Calculated properties

We ran r2SCAN meta-GGA on Hf₄GeSi (I422) and found that its nearest neighbours (Ge–Si) is 2.61 Å and its nearest neighbours (Hf–Ge) is 2.81 Å.
We ran r2SCAN meta-GGA on LaAg2InF8 (P2/m) and found that its nearest neighbours (In–F) is 2.17 Å, its nearest neighbours (La–F) is 2.38 Å and its nearest neighbours (Ag–F) is 2.45 Å.